Computed values

| Crystal | Symmetry | System | Functional | Result |
|---|---|---|---|---|
| La₃ScO₆ | No. 146 | +1.6% biaxial (0001) strain at constant perpendicular cell length | PET-OMAD-S+D3(BJ) (machine-learned potential) | energy relative to the unstrained cell 6.996 meV/atom; mean in-plane stress, positive in tension 3.924 GPa |
| PtAs2 | P-3m1 | - | optB86b-vdW | density of states within about 0.4 eV of the Fermi level 0.464 states/eV per atom |
| RuCoSi₂ | No. 4 | - | SevenNet-l3i5 (machine-learned potential) | lowest optical phonon at the zone centre (negative if imaginary) 111.3 cm⁻¹ |
| In₃AlN₂P₂ | No. 156 | - | GGA-PBE | density of states within about 0.2 eV of the Fermi level 0.138 states/eV per atom |